Computed values

rock-salt NbC, at 2.5 GPa
functional: PBEsol
electron-phonon coupling constant λ: 0.783
electrons' mean free path at 300 K: 4.266 nm
measured: NbC (Fm-3m) at ambient pressure: electron–phonon coupling constant = 0.61